Computed values

[PBEsol] tetragonal SnAlAu₂Ba (space group P4/nmm), 1.5 GPa: density of states within about 0.2 eV of the Fermi level = 0.559 states/eV per atom
[TPSS] hexagonal BiIn (space group P-6m2): density of states within about 0.2 eV of the Fermi level = 0.548 states/eV per atom, mean Fermi velocity = 9.589 10⁵ m/s
[vdW-DF-cx] trigonal Cu₅AgRu₂ (space group P3m1): density of states within about 0.2 eV of the Fermi level = 0.809 states/eV per atom
[LDA (VWN)] rhombohedral Co₃MoSi₄ (space group R3): density of states within about 0.2 eV of the Fermi level = 0.737 states/eV per atom
[r²SCAN] Cu3Au-type Ni₃Pt, +3% uniaxial deformation along [110]: density of states within about 0.2 eV of the Fermi level = 1.177 states/eV per atom, mean Fermi velocity = 2.989 10⁵ m/s, spin polarisation near the Fermi level = -73.81 %, largest spin moment on one atom = 0.860 μB, energy relative to the unstrained cell = 6.617 meV/atom, uniaxial stress, positive in tension = 6.288 GPa
[PBEsol] monoclinic BiSnPdSb (space group Pm): density of states within about 0.2 eV of the Fermi level = 0.358 states/eV per atom
[PBEsol] tetragonal AlFe₄Si₃ (space group P4/mmm), (100) plane strained biaxially by -2.4%: density of states within about 0.2 eV of the Fermi level = 0.415 states/eV per atom, energy relative to the unstrained cell = 21.25 meV/atom, mean in-plane stress, positive in tension = -14.27 GPa
[HSE06] CoIn (space group Pm-3m): density of states within about 0.2 eV of the Fermi level = 0.480 states/eV per atom, spin polarisation near the Fermi level = -43.17 %, largest spin moment on one atom = 1.918 μB
[WC] Fe3Al2Sn (space group P-3m1): density of states within about 0.2 eV of the Fermi level = 1.045 states/eV per atom, spin polarisation near the Fermi level = -47.32 %, largest spin moment on one atom = 0.393 μB
[WC] hexagonal Ti₂S (space group P6₃/mmc), constrained to the Hf₂S lattice: density of states within about 0.2 eV of the Fermi level = 1.001 states/eV per atom
[PBEsol] orthorhombic Zn₃AuSr₄ (space group Pmm2), (001) plane strained biaxially by -1%: density of states within about 0.2 eV of the Fermi level = 0.757 states/eV per atom, energy relative to the unstrained cell = 0.689 meV/atom, mean in-plane stress, positive in tension = -0.425 GPa
[r2SCAN-L] Hf2Mn3Ga (space group R-3m), at 10 GPa: density of states within about 0.2 eV of the Fermi level = 0.854 states/eV per atom